Simulation summary

- the gas-phase protolysis Ta(NH2)I4 + NH3 → Ta(NH2)2I3 + HI: ωB97X-D3(BJ) singlet TS entropy with respect to the isolated reactants (step 2 of 2, 298 K, 1 bar) -147.9 J/(mol K), zero-point part of the activation enthalpy with respect to the separated reactants in step 2 of the 2-step singlet mechanism -9.2 kJ mol⁻¹
- vacant O site near the boundary between Al2SiO5 and GaN(0001), a-Al2SiO5/GaN(000-1) N-face, interface 2, 4.8 Å into the a-Al2SiO5, site bonded to 3 Al: HSE (remark: one site in one model; a metastable level; not converged with the cell's size; this method missed its lab check) (+1/0) charge transition level above the VBM of GaN 2.98 eV, conduction band minimum of GaN minus the (+1/0) charge transition level 0.23 eV, E_t − E_v (+1/0), a-Al2SiO5 3.86 eV, E_CBM(a-Al2SiO5) − ε(+1/0) 1.86 eV
- gas-phase dissociation Co(acac)(C4H6)⁺ → Co(acac) + 1,3-C4H6⁺, acac: acetylacetonato, ligand: butadiene: ωB97M-V//ωB97X-D3(BJ) (remark: not checked against measurements; a ground state's spin is unsure) 0 K dissociation energy 4.17 eV
- Rh(111) (clean), gain peak (mostly the wag of NH2 bonded to N and Rh) in the infrared difference spectrum (after less before, reacting groups only, field normal to the surface, 20 cm-1 line width) of the step N2H4 → NHNH2* + H* (N2H4 dissociates at a bond to H), in-plane cell area of 1.0 nm²: r2SCAN+rVV10 (remark: not checked against measurements; the product may have lower forms) per-cell gain in infrared absorption intensity, given as that of one equally tall line 24 km/mol